First-principles data

Crystal, Space group, Theory, Bulk modulus [GPa]
Bi2SeS2, Pnma, r2SCAN+rVV10, 30
orthorhombic RhScSi2, No. 62, r2SCAN+rVV10, 154
triclinic V2GaO5, No. 2, r2SCAN+U, 210
tetragonal HgMgS2, No. 122, r2SCAN, 59